Computed values

crystal	symmetry	system	functional	remark	result
Ba2V2Se2OF2	I4/mmm, No. 139	-	DFT (PBEsol)	not the ground state; doubtful: it relaxed to a cell whose proportions differ from the given one's by over 8%	density of states within about 0.2 eV of the Fermi level 0.446 states/eV per atom; spin polarisation near the Fermi level 16.00 %; largest spin moment on one atom 0.904 μB
HfCuSi2	P4/nmm, No. 129	biaxially strained by +1.2% in the (001) plane	WC	-	density of states within about 0.2 eV of the Fermi level 0.411 states/eV per atom
ZnAs	P-1	on the lattice of ZnP	DFT (LDA)	-	density of states within about 0.2 eV of the Fermi level 0.051 states/eV per atom
Sc2AlIn	Fm-3m, No. 225	-	MS0	-	density of states within about 0.2 eV of the Fermi level 0.483 states/eV per atom; mean Fermi velocity 3.164 10⁵ m/s
Hf2TiSe6	R-3, No. 148	-	DFT (LDA)	-	density of states within about 0.2 eV of the Fermi level 0.137 states/eV per atom
SrSnC	P4/nmm, No. 129	in the unit cell of SrSnN	TM	-	density of states within about 0.2 eV of the Fermi level 0.373 states/eV per atom
NbS	P-6m2, No. 187	biaxially strained by -2% in the (10-10) plane	DFT (PBEsol)	-	density of states within about 0.2 eV of the Fermi level 0.569 states/eV per atom; mean Fermi velocity 5.957 10⁵ m/s; energy relative to the unstrained cell 14.74 meV/atom; mean in-plane stress, positive in tension -7.786 GPa
Ti2Nb	I4/mmm, No. 139	-	HSE03+SOC	-	density of states within about 0.2 eV of the Fermi level 1.388 states/eV per atom; mean Fermi velocity 3.187 10⁵ m/s